Task: estimate the r2SCAN-D4//ωB97X-D3(BJ) result for the gas-phase ion-pair formation e⁻ + Si(iBu)F2 → Si(iBu)F⁺ + F⁻ + e⁻ (remark: not checked against measurements).
Answer: thermochemical reaction threshold ΔE(0 K) 10.03 eV

Q: What does harmonic transition-state theory on rev-vdW-DF2 give for MoOCl4* → MoOCl3* + Cl* on Mo(110) precovered with 8.0 Cl/nm² (1.12 nm² surface supercell) (remark: this method missed its lab check on clean surfaces' barriers; the layer rearranges into a higher form than its reference, and a lower one may exist; any barrier to entering the layer is left out; only an estimate, as no saddle converged; may be too fast, as any rise to the separated fragments isn't counted)?
A: The log10(reaction probability per collision from the gas) at 300 °C, site blocking by the layer ignored is 0.0.

Task: estimate the DD-r2SCAN result for the C_i defect in monoclinic HfO2 (P2_1/c, no. 14) (μ_tot(q = -1) = 1 μB, μ_tot(q = -2) = 0 μB, q = -1 in a metastable atomic configuration) (remark: one charge is never the lowest (negative U); such values missed their lab check).
Answer: FWHM at 0 K of the luminescence from electron capture by a centre of charge -1 0.52 eV

Q: What does r2SCAN give for Al in place of Ir at the IrAl(110) / TaN(0001) (WC-type, Ta-terminated) coincidence interface (antisite coverage of 1 per 1.14 nm², lattice matching 9:16 (surface cells), θ = 5.9°, ε(TaN) = -0.4%, -4.2%) (remark: not checked against measurements; an idealized interface, with no sites tried inside the TaN; the host has moments that may be an artifact; the conductor would break within itself first)?
A: The surface segregation energy of an antisite defect in bulk IrAl to the IrAl fracture surface, negative if bound is -1.76 eV.

Task: estimate the HSE06-D3(BJ)//r2SCAN+rVV10 with a CCSD(T) cluster correction result for the etch step (*O)3Si(OCH3) + HF(g) → (*O)2SiF(OCH3) + *OH (HF breaking the Si-O back bond) on low-cristobalite SiO2(101) carrying 4.9 single silanol (≡Si–OH) sites per nm² (1.63 nm² supercell) (remark: not checked against measurements).
Answer: E_ads = E(surface + reactant) − E(surface) − E(reactant) -0.66 eV and energy of reaction (infinitely separated reactants to product) 0.39 eV

Task: estimate the ωB97M-V//ωB97X-D3(BJ) result for the gas-phase dissociative ionization e⁻ + TiCp(OMe)3 → Ti(OMe)3 + Cp⁺ + 2 e⁻ (remark: not checked against measurements).
Answer: thermochemical reaction threshold ΔE(0 K) 11.15 eV

Task: estimate the ωB97M-V/SMD//B3LYP-D4 result for the aqueous oxidation of the Ge-Si bond of GeH(SiH3)(OH)-SiH3 (a cluster model of SiGe) by peracetic acid (3 further explicit waters, etchant at 1 mol/L, multistep oxidation) (remark: this method missed its lab check; the change with temperature is unreliable; ωB97M-V's barriers for Ge and SiGe are far above those from measured etch rates).
Answer: Δ‡G at 80 °C (greatest increase from the reactants or any preceding local minimum) 87.6 kJ/mol and log₁₀(k_TST/s⁻¹) per bond (80 °C, [etchant] = 1 M) -0.1

Q: What does vdW-DF2 give for AlCl3 on TiN(111) with the next N layer replaced by a full layer of O (associative (non-dissociative) adsorption at 1.08 nm⁻²) (remark: an idealized termination; a bond of the surface opens)?
A: The d_min(Cl_ads-Ti_surf) is 2.39 Å.

Task: estimate the r2SCAN result for an O atom (bonded to 4 In; 3.65 Å from the defect) at an O vacancy (charge +2; the missing O was bonded to 3 In; nearest metals In at 2.0 Å, In at 2.3 Å, In at 2.7 Å, In at 3.2 Å and In at 3.3 Å) in amorphous ternary oxide containing indium and zinc in a mole ratio of 5 to 1 (remark: not checked against measurements; a learned potential made the glass; without the cell's charged background, about 0.2 eV higher per unit of positive charge; with the core hole its sign may differ).
Answer: initial-state O 1s core-level shift (CLS) from the mean O binding energy in the defect-free film 0.06 eV and initial-state ΔBE(O 1s) vs. the same atom without the defect 0.00 eV

Task: estimate the ωB97M-V/SMD//B3LYP-D4 result for the intermediate in the aqueous oxidation of the Si-Si bond of Si(SiH3)F2-SiH3 (a cluster model of silicon) by H2O2 with F⁻ (3 further explicit waters, etchant at 1 mol/L, its parts already together, multistep oxidation; at this point: adduct).
Answer: Si–Si(leaving group) Wiberg bond index 0.89, intrinsic atomic orbital (IAO) charge on the Si center 1.17 e, IAO-derived partial atomic charge on the Si being displaced 0.30 e and bond order (Wiberg) of the new Si–O linkage 0.52

Task: estimate the HSE06 ΔSCF on r2SCAN geometries result for an In atom (neighbours O at 2.08, 2.14, 2.21, 2.26 and 2.28 Å; H at 1.89 Å; nearest metal Zn at 3.02 Å; 1.89 Å from the defect) at an O vacancy holding two H (charge 0; as two H on metals; the missing O was bonded to 3 In and 1 Zn; nearest metals Zn at 1.9 Å, In at 2.2 Å, In at 2.2 Å, In at 2.3 Å and Zn at 3.0 Å) in InGaZnO4 in the amorphous state (remark: not checked against measurements; a learned potential made the glass).
Answer: In 3d binding energy relative to the average for indium in the defect-free film -0.09 eV

Task: estimate the r2SCAN+rVV10 result for tetragonal (P4mm) BaTiO3(001) sandwiched between short-circuited Ag(001) electrodes (17 cation planes thick, ending in TiO2, fcc Ag strained to fit the film, abrupt single-domain model, at the interface that the polarization points away from) (remark: not checked against measurements).
Answer: number of contacts per unit area between film O and electrode Ag atoms 12.7 per nm², smallest interatomic separation between film-side O and electrode-side Ag 2.35 Å, average contact length d_avg from oxygen in the film to silver in the electrode 2.35 Å, number of contacts per unit area between film Ti and electrode Ag atoms 25.4 per nm², smallest interatomic separation between film-side Ti and electrode-side Ag 3.19 Å and average contact length d_avg from titanium in the film to silver in the electrode 3.19 Å